DFT results

compound  system  method  remark  quadrupole coupling C_Q of ¹⁷O [MHz]  field-gradient asymmetry η
low-density amorphous InGaZnO4 (5.53 g/cm³)  O atom (bonded to 1 Ga and 2 Zn; 3.46 Å from the defect) at interstitial H (charge +1; as a hydroxyl; nearest metals Ga at 2.4 Å, Ga at 2.6 Å, Zn at 2.6 Å, Zn at 2.9 Å and Ga at 3.0 Å)  r²SCAN  such values missed their lab check; a learned potential made the glass  3.27  0.43